Q: What does DFT (r2SCAN) give for a F–Hf defect pair (FO–HfSi) in low quartz (silica) (charge +1, C1 symmetry, atom: the defect's F, with 1 Si as neighbours) (remark: further local modes may be missing)?
A: The Einstein wavenumber ν̃_E in the stiffest direction with the remaining atoms held fixed is 714 cm-1, the middle principal Einstein frequency of the atom with the rest of the lattice held fixed is 227 cm-1 and the single-atom vibrational frequency in the softest direction with all other atoms frozen is 218 cm-1.

Q: What does optB88-vdW//r2SCAN+rVV10 give for an inhibitor layer of butyl(dimethylamino)dimethylsilane (bound by SiMe2(nBu)(NMe2) → SiC8H20N* + ½ H2) on clean copper (111) surface (1.48 nm² supercell) (remark: r2SCAN+rVV10 missed its lab check on layers' densities and losses)?
A: The saturation coverage θ$_{sat}$ (filled until no sites remain or further molecules gain over 0.5 eV less than the first) is 1.3 molecules per nm².